formula & space group & system & theory & remark & result \\
\hline
alpha-quartz SiO2 & P3221 & F on O's site next to a vacancy of O, in its lowest form at each charge & DD-r2SCAN & not checked against measurements & lowest principal value of the force dipole tensor at defect charge q = -1, Fermi level at the top of the valence band (positive when it dilates the crystal) -10.4 eV; intermediate principal value of the elastic dipole tensor (positive = expansive) for charge state -1, Fermi level at the VBM -2.8 eV; most positive principal value of the elastic dipole tensor for charge state -1, Fermi level pinned at the VBM (positive for an expansive defect) 4.0 eV \\
reaction Ga(SiCl$_{3}$)Cl$_{2}$⁺(g) → Ga(SiCl$_{3}$)Cl(g) + Cl⁺(g) & - & - & ωB97M-V//ωB97X-D3(BJ) & not checked against measurements & dissociation energy D_0 7.39 eV \\
otherwise H-covered Si(001)-2×1 & - & band of the scissor of SiH2 bonded to two Si (one mode per cell) at the reacting site after the step Si2H6(g) → Si2H5* + H* (at the two atoms of one dimer (bare Si and bare Si)), 2.4 nm² cell & PBEsol & not checked against measurements; the product may have lower forms & infrared band strength per cell for out-of-plane polarisation 8.0 km/mol \\
amorphous InGaZnO4 of low density (5.24 g/cm³) & - & Ga atom (bonded to 5 O; 2.68 Å from the defect) at an O vacancy (charge +2; the missing O was bonded to 2 Ga and 1 Zn; nearest metals Zn at 2.3 Å, Ga at 2.5 Å, Ga at 2.7 Å, In at 3.3 Å and Ga at 3.8 Å) & HSE06 on r2SCAN geometries & such values missed their lab check; a learned potential made the glass; includes a lasting rearrangement of the glass & ⁷¹Ga NMR quadrupolar coupling parameter C_Q 25.8 MHz \\
cubic BN & #216 & nitrogen-site oxygen (O$_{\mathrm{N}}$), charge +1, no free-carrier scattering, 1e20 defects/cm³ & HSE06 (partly with r2SCAN force constants) + T-matrix and Boltzmann transport & the same calculation in r2SCAN missed its lab check on dopants that give free carriers & phonon thermal conductivity at 300 K with the defect's mass mismatch but unchanged force constants 896 W/(m K) \\
rutile TiO$_{2}$ codoped with 1 La_Ti and 1 Sb_Ti per 8 f.u. & - & lowest arrangement found, stress-free, space group C2, the ideal rutile cell's axes a ≤ b, single domain at 0 K and fixed strain & LDA & the same calculation in r2SCAN+rVV10 missed its lab check; the rutile cell is partly reconstructed; functionals give different forms of the rutile cell; the cell is polar, so this may be a frozen ferroelectric's response; undoped rutile TiO2 comes out much too soft & mean static relative permittivity 44.4; ε$_{s}$ along a 31.0; static permittivity ε$_{b}$ 31.0; c-axis static dielectric constant 71.1 \\
CH$_{3}$NH$_{2}$/Ru(10$\bar{1}$5) & - & - & RPBE//rev-vdW-DF2 & the same calculation in rev-vdW-DF2 missed its lab check on binding energies & harmonic Gibbs free energy of adsorption at 10 Pa and 200 °C 0.35 eV; harmonic Gibbs free energy of adsorption at 10 Pa and 300 °C 0.59 eV; harmonic Gibbs free energy of adsorption at 10 Pa and 400 °C 0.82 eV \\
A15 CoV$_{3}$ & - & r2SCAN structure & PBEsol & - & ρ₀λ product (constant mean free path approximation) 13.0 ×10⁻¹⁶ Ω m² \\
w-Al$_{0.75}$Sc$_{0.25}$N:B with B at 8.33% of cation sites & - & (0001) film at +1% biaxial strain, one quasi-random Al32Sc12B4N48 cell, uniform polarization reversal through the layered hexagonal structure & HSE06 on r2SCAN+rVV10 geometries & - & computed band-gap energy (at the transition state) 2.91 eV \\
bare NiSi(010) slab cut from the Pnma cell with b as its shortest edge & - & H2 adsorbed, 1.13 nm² cell & r2SCAN+rVV10 & the slab has a lower form & shift in the slab cell's dipole moment caused by adsorption (positive end towards vacuum counted as positive) 0.14 e Å; work function change ΔΦ on adsorption -0.22 eV; zero-point energy (ZPE) contribution to the adsorption energy 0.13 eV; harmonic-limit adsorption entropy at 250 °C, 1 bar -114 J/(mol K) \\
*SiF$_{2}$ → *SiF + *F on NiSi$_{2}$(111) (Si-terminated) & - & - & harmonic transition-state theory on RPBE//rev-vdW-DF2 & - & base-10 logarithm of the forward reaction rate constant in s⁻¹ at 200 °C 5.1; base-10 logarithm of the forward reaction rate constant in s⁻¹ at 300 °C 6.4; base-10 logarithm of the forward reaction rate constant in s⁻¹ at 400 °C 7.3; log10 of the reverse rate constant in s⁻¹ at 300 °C, per site at unit coverages 5.9; base-10 logarithm of the reactive sticking coefficient at 300 °C -1.6 \\
C6* (chain) → CCCC* + C2* on Al-terminated Al$_{3}$Ti(110) & - & chain-C6: a chain of bare carbon atoms & optB88-vdW//rev-vdW-DF2 & the same calculation in rev-vdW-DF2 missed its lab check & E$_{TS}$ − E$_{IS}$, with the adsorbed reactant as initial state 0.94 eV \\
V_O + F near the interface of a-HfO$_{2}$ on a-InGaZn$_{4}$O$_{7}$ & - & 5.4 Å into the amorphous HfO2 from interface 1 & HISS & one site in one model; the defect moves or rebonds away from this site; a lower structure may be missing; not checked against measurements & passivation energy with respect to molecular F$_{2}$ for E$_{F}$ at midgap of amorphous InGaZn$_{4}$O$_{7}$ (exothermic < 0) -2.06 eV; defect passivation energy using HF precursor, 1/2 H$_{2}$ released, mid-gap Fermi level of amorphous InGaZn$_{4}$O$_{7}$ (negative = energy released) 0.98 eV \\
a free-standing (010) film of 6 cation layers cut from polar orthorhombic (Pca21) HfO2 & - & polar axis c, at +1.5% biaxial strain, bare & one-shot HSE06 on r2SCAN+rVV10 orbitals and geometries & this method missed its lab check; it may have no barrier to the lower form; only metastable; the k-mesh can miss a band edge & ionisation energy I from bulk E$_{v}$ (mean of top and bottom faces) 8.71 eV \\
SiF$_{3}$CH$_{3}$ on Si-terminated h-MoSi$_{2}$(10$\bar{1}$1) & - & - & detailed balance with unit sticking on rev-vdW-DF2 & this method missed its lab check on binding energies & log10 k$_{des}$ (s⁻¹) at 200 °C 12.7; log10 k$_{des}$ (s⁻¹) at 300 °C 13.0; log10 k$_{des}$ (s⁻¹) at 400 °C 13.3 \\
4H-SiC & P63mc & F on C's site next to N on C's site, 4H polytype, charge -1, spin 1/2, on the hexagonal site of C and the quasi-cubic site of C, about C1 symmetry, nucleus: Si with 3 C at 1.89 to 1.94 Å, 2.97 Å from the atom with the most spin & HSE06 & the isotropic part lacks core polarization & ²⁹Si A-tensor principal component of least magnitude -260 MHz; ²⁹Si principal hyperfine coupling constant (intermediate in magnitude) -266 MHz; largest-magnitude principal component of A(²⁹Si) -321 MHz \\
SiH$_{3}$SiHSiH$_{3}$* → SiH$_{3}$SiH* + SiH$_{3}$* reaction on silicon-terminated MnP-type RhSi(011) (axes b < a < c) & - & - & harmonic transition-state theory on optB88-vdW//rev-vdW-DF2 & the same calculation in rev-vdW-DF2 missed its lab check on barriers & log10 of the reverse rate constant in s⁻¹ at 300 °C, per site at unit coverages 3.7 \\
amorphous phase of In-Ga-Zn-O with 1:3:2 cation stoichiometry & - & Ga atom (neighbours O at 1.81, 1.82 and 1.84 Å; H at 1.69 Å; nearest metal Ga at 2.99 Å; 1.69 Å from the defect) at an O vacancy holding one H (charge +1; as H on metal; the missing O was bonded to 3 Ga; nearest metals Ga at 1.7 Å, Ga at 1.9 Å, Ga at 2.0 Å, Zn at 3.5 Å and Zn at 3.5 Å) & HSE06 on r2SCAN geometries & such values missed their lab check; a learned potential made the glass & ⁷¹Ga NMR quadrupolar coupling parameter C_Q 23.5 MHz; asymmetry parameter η of the electric field gradient tensor 0.64 \\
Ga$_{2}$O$_{3}$ with an amorphous structure & - & Ga atom (with a share of the trapped electrons; neighbours O at 1.89, 1.98, 2.03 and 2.04 Å; nearest metal Ga at 2.45 Å; 1.5 Å from the defect) at an O vacancy (charge 0; the missing O was bonded to 3 Ga; nearest metals Ga at 1.4 Å, Ga at 1.5 Å, Ga at 2.3 Å, Ga at 3.2 Å and Ga at 3.6 Å) & r2SCAN & not checked against measurements; a learned potential made the glass; with the core hole its sign may differ & initial-state ΔBE(Ga 1s) vs. the Ga mean in the defect-free film -0.51 eV; initial-state Ga 1s core-level binding energy shift relative to the same atom in the defect-free structure -0.04 eV \\
magnesium oxide (MgO) & - & oxygen-site chlorine (Cl$_{\mathrm{O}}$), in its lowest form at each charge & DD-r2SCAN & not checked against measurements & ΔV$_{rel}$ (q = +1, E$_{F}$ = E$_{V}$) 13.6 Å3; ΔV$_{rel}$ (q = +1, E$_{F}$ = E$_{C}$) 24.0 Å3; ∂E^f/∂ε$_{biax}$, (001) plane, tensile ε > 0, q = +1, E$_{F}$ = VBM -216 meV/%; rate of change of formation energy with axial tensile strain, stress applied along [110] only, charge +1, electron chemical potential at the valence band maximum -101 meV/% \\
fcc Cu Σ5 (310)[001] symmetric tilt grain boundary with Ti segregant & - & substituting for Cu, 1.24 solute atoms per nm² & LDA & - & magnetic moment of the Ti impurity 0.00 μ_B \\
amorphous phase of In-Ga-Zn-O with 2:1:1 cation stoichiometry & - & O atom (of a hydroxyl; neighbours Ga at 1.93 Å (which has 5 O), In at 2.08 Å (6 O); H at 0.979 Å; 0.98 Å from the defect) at interstitial H (charge -1; as a hydroxyl; nearest metals Ga at 2.4 Å, In at 2.7 Å, In at 2.9 Å, Zn at 2.9 Å and In at 3.1 Å) & LAK on r2SCAN geometries & such values missed their lab check; a learned potential made the glass; the structure isn't a minimum in HSE06; it may ionize in a larger cell; metals trap two of the electrons, and in HSE06 such forms are almost never as stable as charge +1; includes a lasting rearrangement of the glass; the sign means little, as η is near 1 & nuclear quadrupole coupling constant C_Q of ¹⁷O -6.49 MHz; asymmetry parameter η of the electric field gradient tensor 0.96 \\
gallium nitride (GaN) & - & nitrogen-site silicon (Si$_{\mathrm{N}}$), net spin 1 μB at charge 0 and 0 μB at charge -1 & r2SCAN & such values missed their lab check & Franck–Condon relaxation energy in charge state 0 after a vertical transition from charge state -1 0.44 eV; S$_{HR}$ in charge state 0, from the geometry of charge state -1 11; effective harmonic phonon energy of the q = 0 potential energy curve in the 0/-1 configuration coordinate diagram 33 meV; Franck–Condon relaxation energy in charge state -1 after a vertical transition from charge state 0 0.47 eV; S$_{HR}$ in charge state -1, from the geometry of charge state 0 11; effective harmonic phonon energy of the q = -1 potential energy curve in the 0/-1 configuration coordinate diagram 34 meV \\
amorphous phase of In-Ga-Zn-O with 2:2:1 cation stoichiometry & - & Ga atom (bonded to 5 O at 1.85 to 2.22 Å), defect-free, quenched sample 5 & r2SCAN & such values missed their lab check; a learned potential made the glass & ⁷¹Ga NMR quadrupolar coupling parameter C_Q -11.9 MHz; asymmetry parameter η of the electric field gradient tensor 0.81 \\